When the N_O–Ti_Hf pair in ferroelectric orthorhombic hafnium dioxide (charge 0, spin 1/2, on the O site with 3 Hf at a mean 2.10 Å, about C1 symmetry, nucleus: Hf with 6 O at 2.03 to 2.24 Å and 1 N at 2.26 Å, 2.26 Å from the atom with the most spin) is calculated with DFT-HSE06 (remark: this charge is never the stable one; the electron may be partly the host's own), the N↑ − N↓ in the atom's Voronoi cell is -0.005 electrons and the d-projected spin magnetization within the atom's PAW sphere is -0.007 electrons.

We ran rev-vdW-DF2 on the band of the antisymmetric C-H stretch of CH2 bonded to C and Si (mixed with the C-H stretch of CH2 bonded to two C; one mode per cell) at the reacting site before the step O-H* + O-Si(nPr)Cl2* → (O)2Si(nPr)Cl* + HCl (earlier: Si(nPr)Cl3 binds at O-H and loses Cl as HCl) on amorphous SiO2 with 4.1 OH/nm² (in-plane cell area of 1.5 nm²) (remark: one small patch, and a learned potential made the glass) and found that its average length of the stretching bonds is 1.107 Å.